Simulation summary

Formula	Space group	Functional	Remark	Highest-frequency Γ mode without LO–TO splitting [1/cm]
Pb2SnTiO6	Pmm2	MACE-MPA-0 (machine-learned potential)	without LO-TO splitting	681